First-principles data

[r2SCAN-D4//ωB97X-D3(BJ)] dissociative electron capture by LuH to give Lu + H⁻ in the gas phase (remark: not checked against measurements; includes a large, rough spin-orbit shift; an atom's spin-orbit lowering may be too small): thermochemical threshold at 0 K = 2.23 eV
[ωB97M-V/SMD//B3LYP-D4 with no outer waters] [RuF2(OH)2(H2O)2] dissolved in water, octahedral coordination, spin triplet: E(HOMO) = -10.059 eV, energy of the lowest unoccupied molecular orbital (which may be diffuse) = -1.029 eV, continuum solvation energy = -186.5 kJ mol⁻¹, dipole magnitude = 10.52 D
[r2SCAN+rVV10] H-passivated Si(100)-(2×1), each dimer atom bonded to one H, reaction Si-H* + Hf(MeCp)2Me(OMe) → Si-Hf(MeCp)2(OMe)* + CH4 (ligand exchange on a hydrogen-ended surface), 1.18 nm² supercell (remark: not checked against measurements): adsorption energy prior to reaction, negative for binding = -0.63 eV, energy of reaction between isolated reactants and isolated products = -1.05 eV, reaction energy from separated reactants to separated products, best site found = -1.25 eV, pre-desorption reaction energy, from separated reactants to adsorbed products = -0.59 eV
[DFT (r2SCAN)] iridium (Ir) in Fm-3m, freestanding 1.78-nm-thick (111)-oriented thin film, 8 atomic planes, ordered array of 7.8 O adatoms per nm² on the upper surface, at 300 K, current flow in the [10-1] direction (remark: not checked against measurements): width-normalized ballistic conductance = 32.0 G₀/nm, ballistic Landauer conductance per cross-sectional area G/A = 1.39 ×10¹⁵ S/m², per-area ballistic conductance ratio (G/A)/(G/A)_bulk = 0.694, CRTA conductivity divided by the bulk value at identical τ = 0.488, ballistic conductance relative to the clean film along the same crystal direction = 0.801
[hybrid DFT (HSE06)] alpha-aluminum oxide in R-3c, Si_Al, charge 0, spin 1/2, about C3 symmetry, nucleus: Si with 3 O at 1.73 Å, part of the defect and with the most spin (remark: this charge is never the stable one; the isotropic part lacks core polarization): eigenvalue of A(²⁹Si) closest to zero = -2581 MHz, middle principal silicon-29 HFC value by magnitude = -2581 MHz, ²⁹Si A-tensor eigenvalue of greatest magnitude = -2716 MHz
[DFT (PBEsol)] GaN (wurtzite), La content 8.33% of cation sites, (0001) film, -1% biaxial strain, one Ga44La4N48 SQS (remark: the same calculation in HSE06 missed its lab check): computed bandgap energy (counting any defect levels) = 1.46 eV
[ωB97M-V//ωB97X-D3(BJ)] electron-induced heterolytic cleavage SOF → SO⁺ + F⁻ in the gas phase (remark: not checked against measurements): thermochemical threshold at 0 K = 10.67 eV
[HSE06 on r2SCAN geometries] amorphous In-Zn mixed oxide with a molar In-to-Zn ratio of 1:5, O atom (bonded to 1 In and 3 Zn; 2.95 Å from the defect) at an O vacancy holding one H (charge -1; as H on metal; the missing O was bonded to 4 Zn; nearest metals Zn at 1.8 Å, Zn at 1.9 Å, Zn at 2.2 Å, Zn at 2.8 Å and Zn at 3.4 Å) (remark: such values missed their lab check; a learned potential made the glass; it may ionize in a larger cell; metals trap two of the electrons, and in HSE06 such forms are almost never as stable as charge +1): oxygen-17 quadrupolar coupling C_Q = -2.71 MHz
[harmonic transition-state theory on optB88-vdW//rev-vdW-DF2] reaction W(Cp)* + O* → W* + cyclo[CH(O)CHCHCHCH]* on W(110) (remark: the same calculation in rev-vdW-DF2 missed its lab check on barriers; the saddle is only one stage's, and another may be higher; the barrier may be too low, as DFT didn't follow the whole path; DFT didn't follow the whole path): log10 of the forward rate constant in site⁻¹ s⁻¹ at 200 °C and unit coverages = -13.2, log10 of the forward rate constant in site⁻¹ s⁻¹ at 300 °C and unit coverages = -9.0, log10 of the forward rate constant in site⁻¹ s⁻¹ at 400 °C and unit coverages = -6.0, log10 of the reverse reaction rate per site in s⁻¹ at unit coverages and 300 °C = 6.4
[r2SCAN+rVV10] pristine Mo(110), reaction HfCl4 → HfCl3* + Cl* at a full inhibitor layer of (dimethylamino)trimethylsilane (bound by SiMe3(NMe2) → SiC5H14N* + ½ H2; 2.0 per nm²), less one molecule per cell,, surface cell area 1.54 nm² (remark: not checked against measurements): transition-state level, with the zero of energy at the separated reactants = -3.32 eV, activation energy E_a referenced to the adsorbed state = 0.11 eV, transition-state destabilization by the inhibitor (positive if raised), inhibited minus uninhibited surface at their respective best sites = -0.13 eV, reaction energy with the products still adsorbed, referenced to the separated reactants = -3.42 eV
[DFT (r2SCAN)] amorphous In-Zn mixed oxide with a molar In-to-Zn ratio of 5:1, In atom (bonded to 5 O and 1 H; to 6 O without the defect; 2.03 Å from the defect) at an O vacancy holding one H (charge +1; as H on metal; the missing O was bonded to 4 In; nearest metals In at 2.0 Å, In at 2.2 Å, In at 2.8 Å, In at 3.0 Å and In at 3.6 Å) (remark: not checked against measurements; a learned potential made the glass; without the cell's charged background, about 0.2 eV higher per unit of positive charge; with the core hole its sign may differ): ΔE_B(In 1s, initial state) with respect to the pristine-film In average = 0.14 eV, initial-state contribution to the In 1s binding energy shift, referenced to the same atom with no defect present = 0.32 eV
[hybrid DFT (HSE06)] an interstitial N2 molecule in amorphous In-Ga-Zn oxide (In:Ga:Zn = 2:3:1), mean over sites beside voids, Fermi level at the conduction band minimum, against N2 gas (remark: a learned potential made the glass; not checked against measurements; without dispersion): formation energy in charge state 0 = 1.31 eV
[HSE06 (relaxed in HSE06)] nitrogen substituting for oxygen in amorphous InGaZnO4, on O site, pre-defect bond distances 1.92 Å to Ga and 1.94/1.99/2.06 Å to Zn (remark: a learned potential made the glass; not checked against measurements, and a related check on crystals missed; one site in one model): reaction energy ΔE for V_O (charge 0) + ½N2 → filled site (charge -1) with E_F at the conduction band minimum (negative if favourable) = -0.44 eV, reaction energy ΔE for V_O (charge +2) + ½N2 → filled site (charge -1) with E_F at the conduction band minimum (negative if favourable) = -1.00 eV
[r2SCAN+rVV10] monoclinic (P21/c) Hf0.5Zr0.5O2 with uncompensated vacancies on 1.56% of the O sites, clamped to the polar phase's (111) plane at +2% biaxial strain, in its own lowest orientation, one quasi-random Hf16Zr16O63 cell: CN_eff(Hf) = 6.7, mean Hf bond length = 2.127 Å, CN_eff(Zr) = 6.5, mean Zr bond length = 2.136 Å, CN_eff(O) = 3.4, mean O bond length = 2.128 Å
[ωB97M-V/SMD//B3LYP-D4] cleavage of the Ti-O bond in Ti(OH)3-OSi(OH)3 (a model cluster for Ti silicate) by aqueous HCl, 3 additional explicit water molecules, 1 M preassociated etchant, incoming ligand binds to the metal first (remark: this method missed its lab check; includes the metal's uptake of water; the metal may hold too few waters; forms with a further bridge, which can be much lower, were left out): Gibbs free energy of association of the separated reactants into the reactant complex at 25 °C = -19.6 kJ mol⁻¹, Gibbs free energy of the first transition state (Ti-Cl bond formation) relative to the separated reactants at 25 °C = -15.9 kJ mol⁻¹, Gibbs free energy of the first intermediate (bond intact, new non-water ligand on the metal) relative to the separated reactants at 25 °C = -23.9 kJ mol⁻¹, ΔG of TS2 vs. separated reactants (H transfer, 25 °C) = 7.8 kJ mol⁻¹, ΔG(separated reactants → Int2) at 25 °C, with the bond still intact and a new ligand other than water on the metal = 1.5 kJ mol⁻¹, Gibbs free energy of TS3 (Ti-O bond cleavage) relative to the separated reactants at 25 °C = 18.2 kJ mol⁻¹
[transition-state theory on ωB97M-V//r2SCAN+rVV10] amorphous Si3N4 with 4.3 NH2 and 4.3 NH per nm², reaction [C2H3O2]* + Ru(tmm)(CO)3 → [C2H3O2]Ru(tmm)(CO)2* + CO (Ru(tmm)(CO)3 = tricarbonyl(trimethylenemethane)ruthenium) at a full inhibitor layer of acetic acid (bound by AcOH + NH2* → C2H3O2* + NH3; 4.3 per nm²), less one molecule per cell,, 1.16 nm² cell, gas at 10 Pa (remark: not checked against measurements; an unconfirmed saddle; its edge-sharing tetrahedra may be unusually reactive; one patch of a glass that a learned potential made; the slab has a lower form; with estimated vibrations): decadic logarithm of the rate coefficient in s⁻¹ for reaction out of the adsorbed state at 250 °C = -1.8